formula	symmetry	system	functional	remark	magnetization M [μ_B/atom]
MnNi3Zn2	P-3m1, no. 164	(10-10) slab, 7.0 Å thick layer	HSE12	-	1.08
CsMnInCl6	P312, no. 149	(11-20) slab, 6.5 Å thick layer	r²SCAN+rVV10	-	0.56
CsNiI3	P63/mmc, no. 194	-	HSE06	not the ground state	0.40
monoclinic wolframite-type CuWO4	-	(010) slab, 5.5 Å thick layer	HSE06	not the ground state	0.17
V4MoMn5	P4/mmm, no. 123	(110) slab, 6.0 Å thick layer	r²SCAN+rVV10	doubtful	0.52
Fe5O8	C2/m, no. 12	(100) slab, 4.8 Å thick layer	HSE06	-	1.08
Mn2Au3Al	P4mm	(110) surface, 9.5 Å film	optB88-vdW	-	1.38
CrSb3Se8	R-3m	-	r²SCAN+rVV10	-	0.18
Co4Ga3Ge	P4/mmm, no. 123	(110) slab, 6.0 Å thick layer	HSE12	-	0.83
SrFeO2Cl	C2/m	(100) surface, 9.5 Å film	r2SCAN	not the ground state	0.80
Ir2CoPt	P4mm	-	LDA	doubtful	0.29
TiVGe	P4/nmm, no. 129	(001) slab, 14.0 Å thick layer	PBEsol	-	0.17
CaMnRhP2	I-4m2, no. 119	(100) slab, 3.9 Å thick layer	r2SCAN	-	0.80
AgCuF3	Pnma	(001) surface, 11.0 Å film	MGGAC	doubtful	0.20
Ru3CoAl4	I4/mmm, no. 139	(100) slab, 4.2 Å thick layer	vdW-DF-cx	-	0.25
SmRh2Ge2	I4/mmm	-	PBEsol+U	-	1.21
VPtS2Se2	C2/m, no. 12	atomically thin sheet, N = 2 layers	LDA	-	0.10
CsVMo2O8	-	(10-10) thin film, ca. 15 Å thick	HISS	-	0.17
La2YIrO7	Ama2, no. 40	-	HISS	-	0.18
MnFeNi2	R3m	(11-20) surface, 6.1 Å film	PBEsol	doubtful	0.81
hexagonal TbH3O3	-	(0001) slab, 3.5 Å thick layer	HSE06	-	0.86
Ru2Co3Ni	P3m1, no. 156	(11-20) slab, 3.9 Å thick layer	HSEsol	doubtful: the cells may be in different spin or electronic states, so their differences needn't come from the stated change	1.37
double perovskite Sc2MnNiO6	-	(010) slab, 8.0 Å thick layer	PBEsol	not the ground state	0.50
Sc2Co3Al	-	(10-10) thin film, approximately 9 Å thick, indexed in the ordered unit cell, with Ir on the outermost Co sites	r2SCAN	-	0.48